[r2SCAN] tetragonal Sr2ZrPd3Sb4 (space group P-4m2): Sb 5p electron count per atom (filled states) = 3.8, E_F-referenced center of mass of the occupied Sb 5p partial DOS = -3.40 eV